## the second transition state in the aqueous cleavage of the Mo-O bond of MoO2(OH)-OMoO2OH (a cluster model of MoO3) by HF2⁻, 4 further explicit waters, etchant at 1 mol/L, a path on which the metal first binds the new group; at this point: Mo-F forms and H transfer
ωB97M-V/SMD//B3LYP-D4 results
Wiberg index of the scissile Mo–O bond to the leaving group: 0.76
IAO atomic charge at the Mo centre: 1.94 e
IAO charge q(O) of the leaving atom: -0.83 e

## the first transition state in the aqueous cleavage of the Mo-O bond of MoO2(OH)-OMoO2OH (a cluster model of MoO3) by HF, 6 further explicit waters, etchant at 1 mol/L, a path on which the metal first binds the new group; at this point: Mo-F forms and H transfer
ωB97M-V/SMD//B3LYP-D4 results
Wiberg index of the scissile Mo–O bond to the leaving group: 0.81
IAO atomic charge at the Mo centre: 1.89 e
IAO charge q(O) of the leaving atom: -0.80 e
WBI(Mo–F, forming): 0.07